First-principles data

* α-cristobalite SiO2(101) surface with 4.9 single silanol groups per nm², band of the Hf-O stretch of O bonded to C and Hf (mixed with the Hf-C stretch of CH3 bonded to Hf; one mode per cell) at the reacting site after the step O-H* + Hf(MeCp)2Me(OMe) → O-Hf(MeCp)Me(OMe)* + MeCpH, lateral cell size 1.6 nm²: GGA-PBEsol (remark: such values missed their lab check in r2SCAN+rVV10; the product may have lower forms) harmonic vibrational wavenumber ν̃ 460 1/cm